DFT results

IrRh2, (001) film, about 11 Å thick, with Cu for the outermost Ir
functional: hybrid DFT (HSE06)
density of states within about 0.2 eV of the Fermi energy: 0.897 states/eV per atom